First-principles data

gaseous W(CO)2(N2)⁺, quartet, cation of: dicarbonyl(dinitrogen)tungsten | ωB97X-D3(BJ) | minimum center–ligand bond length r(W–C) 1.986 Å | longest centre–ligand distance r_max(W–C) 2.057 Å | W–N distance (center to ligand) 2.196 Å | C–W–C interatomic angle 88 ° | smallest angle subtended at tungsten by its carbon and nitrogen neighbours 95 ° | maximum bond angle θ(C-W-N) 177 °
polar o-phase (Pca21) HfO2 (010) film with 6 layers of metal ions and vacuum on both sides, polar axis along c, 1 H2O adsorbed on each surface per 26 Å² cell | HSE06 on r2SCAN+rVV10 geometries (remark: not checked against measurements; sensitive to the arrangement of H; the k-mesh can miss a band edge) | ionization energy averaged over both surfaces 7.61 eV | electron affinity referenced to the mean vacuum level of the two surfaces 1.60 eV | calculated band gap (counting any surface states) 6.02 eV